## Ba2TiSnO6 in Pmm2, +2% biaxial strain in the (001) plane, other dimensions held
PBE results
calculated smallest direct gap: 1.842 eV